formula; space group; method; formation energy [eV/atom]
AuAg2Se2; C2/m; r²SCAN; -0.1
In3NaSb2Te2; P-4m2, tetragonal; SCAN+rVV10; -0.4